Formula & Symmetry & measured & Functional & Bulk modulus [GPa] \\
\hline
As$_{4}$S$_{3}$ & P2$_{1}$/m, no. 11 & As4S3 (dimorphite, Pnma): bulk modulus = 17 GPa (isothermal, static compression) & r²SCAN+rVV10 & 11 \\